Simulation summary

formula & space group & system & functional & remark & result \\
\hline
Zr3GeN2 & P63/mmc & Mo substituting for Zr (3-fold site), 1 in 18 & r2SCAN+SOC & doubtful: it includes the strain energy of another functional's geometry & substitution energy E_sub 2.14 eV \\
cubic Ga1 Sb1 Ta6 & Pm-3, no. 200 & neutral Sb-on-Ta antisite, 32-atom supercell, referenced to the pure elements & OFR2 & doubtful: it includes the strain energy of another functional's geometry & E_f 0.78 eV \\
tetragonal Co1 Mo1 Ni2 Si5 & I-4m2, no. 119 & neutral Mo-on-Co antisite, supercell of 45 atoms & r²SCAN & - & average DOS within approximately ±0.4 eV of the Fermi level 0.366 states/eV per atom \\
trigonal C1 Sc2 & P-3m1, no. 164 & Sb replacing Sc, site fraction 1/18 & PBEsol & - & average DOS within approximately ±0.4 eV of the Fermi level 0.784 states/eV per atom \\